Simulation summary

Calculations on an O atom (neighbours Ga at 1.85 Å (which has 4 O), Ga at 1.89 Å (4 O), Zn at 1.93 Å (4 O); 3.27 Å from the defect) at an O vacancy (charge +2; the missing O was bonded to 2 In and 1 Zn; nearest metals In at 2.2 Å, Ga at 2.4 Å, Zn at 2.7 Å, Ga at 3.0 Å and In at 3.0 Å) in glassy InGaZnO4 with r²SCAN with half a core hole (remark: such values missed their lab check; a learned potential made the glass) yield a defect-induced shift of the same atom's O K-edge onset of 0.04 eV and a shift of the intensity-weighted mean energy of the O K-edge absorption vs. the same atom with the defect absent of 0.16 eV.